{"formula": "Ba2SrUO6", "sg": "Fm-3m", "xc": "DFT-r2SCAN", "Ba 5p electron count per atom (filled states)": 5.9, "DOS-weighted average of E − E_VBM over occupied Ba 5p states [eV]": -11.84, "U 6d electron count per atom (filled states)": 1.8, "DOS-weighted average of E − E_VBM over occupied U 6d states [eV]": -2.94, "U 5f electron count per atom (filled states)": 2.5, "DOS-weighted average of E − E_VBM over occupied U 5f states [eV]": -1.66}
{"formula": "NiWO(PO4)2", "sg": "No. 62", "xc": "r2SCAN+U", "O 2p electron count per atom (filled states)": 5.0, "DOS-weighted average of E − E_VBM over occupied O 2p states [eV]": -3.81}
{"formula": "NiPt2Te4", "sg": "C2/m", "xc": "DFT-r2SCAN", "Te 5p electron count per atom (filled states)": 4.1, "normalized first moment of the occupied Te 5p projected density of states about EF [eV]": -4.20}
{"formula": "Mg-Au-Al compound Mg3Au3Al2", "sg": "No. 193", "xc": "DFT-r2SCAN", "Au 5d electron count per atom (filled states)": 9.7, "normalized first moment of the occupied Au 5d projected density of states about EF [eV]": -5.57, "Al 3p electron count per atom (filled states)": 2.8, "normalized first moment of the occupied Al 3p projected density of states about EF [eV]": -4.17}
{"formula": "Ba-Au-Ga-Sn compound BaAu2Ga2Sn", "sg": "No. 164", "xc": "DFT-r2SCAN", "Ga 4p electron count per atom (filled states)": 2.3, "normalized first moment of the occupied Ga 4p projected density of states about EF [eV]": -3.14, "Sn 5s electron count per atom (filled states)": 1.5, "normalized first moment of the occupied Sn 5s projected density of states about EF [eV]": -7.02, "Sn 5p electron count per atom (filled states)": 2.6, "normalized first moment of the occupied Sn 5p projected density of states about EF [eV]": -3.64}
{"formula": "Y2CuGa3", "sg": "Pmm2", "xc": "DFT-r2SCAN", "Y 4d electron count per atom (filled states)": 2.1, "normalized first moment of the occupied Y 4d projected density of states about EF [eV]": -2.27, "Cu 3d electron count per atom (filled states)": 9.7, "normalized first moment of the occupied Cu 3d projected density of states about EF [eV]": -3.30, "Ga 4s electron count per atom (filled states)": 1.1, "normalized first moment of the occupied Ga 4s projected density of states about EF [eV]": -6.85}
{"formula": "Y4GaSiN", "sg": "No. 63", "xc": "DFT-r2SCAN", "Y 4d electron count per atom (filled states)": 1.8, "normalized first moment of the occupied Y 4d projected density of states about EF [eV]": -2.47, "Ga 4s electron count per atom (filled states)": 1.2, "normalized first moment of the occupied Ga 4s projected density of states about EF [eV]": -6.21, "Ga 4p electron count per atom (filled states)": 2.7, "normalized first moment of the occupied Ga 4p projected density of states about EF [eV]": -1.42}
{"formula": "strontium gallium rhodium oxide Sr3GaRhO6", "sg": "No. 167", "xc": "DFT-r2SCAN", "O 2p electron count per atom (filled states)": 5.1, "DOS-weighted average of E − E_VBM over occupied O 2p states [eV]": -3.14}
{"formula": "barium thorium plutonium nitride Ba3Th2PuN6", "sg": "No. 12", "xc": "DFT-r2SCAN", "Ba 5p electron count per atom (filled states)": 5.9, "normalized first moment of the occupied Ba 5p projected density of states about EF [eV]": -13.11, "Th 6d electron count per atom (filled states)": 1.8, "normalized first moment of the occupied Th 6d projected density of states about EF [eV]": -2.27, "Th 5f electron count per atom (filled states)": 0.6, "normalized first moment of the occupied Th 5f projected density of states about EF [eV]": -1.54}
{"formula": "Y6SbP3Se2", "sg": "No. 12", "xc": "DFT-r2SCAN", "Y 4d electron count per atom (filled states)": 2.0, "Sb 5s electron count per atom (filled states)": 1.5, "normalized first moment of the occupied Sb 5s projected density of states about EF [eV]": -9.64, "Sb 5p electron count per atom (filled states)": 3.9, "normalized first moment of the occupied Sb 5p projected density of states about EF [eV]": -2.63, "P 3p electron count per atom (filled states)": 4.0}
{"formula": "HfZr2Pd5", "sg": "Pbam", "xc": "DFT-r2SCAN", "Hf 5d electron count per atom (filled states)": 2.8, "normalized first moment of the occupied Hf 5d projected density of states about EF [eV]": -2.91, "Zr 4d electron count per atom (filled states)": 2.9, "normalized first moment of the occupied Zr 4d projected density of states about EF [eV]": -2.82, "Pd 4d electron count per atom (filled states)": 9.2, "normalized first moment of the occupied Pd 4d projected density of states about EF [eV]": -3.77}
{"formula": "La-Co-Bi compound La3CoBi", "sg": "No. 6", "xc": "r2SCAN+rVV10", "Bi 6s electron count per atom (filled states)": 1.6, "normalized first moment of the occupied Bi 6s projected density of states about EF [eV]": -10.96, "Bi 6p electron count per atom (filled states)": 3.6, "normalized first moment of the occupied Bi 6p projected density of states about EF [eV]": -2.57}